crystal & symmetry & theory & remark & hole effective mass m$_h$* harmonically averaged over directions [m_e] \\
\hline
VPO5 & P42/mbc & vdW-DF3-opt1 & doubtful & 6.195 \\
RbLiPbF$_6$ & P312 & PBEsol & doubtful & 8.436 \\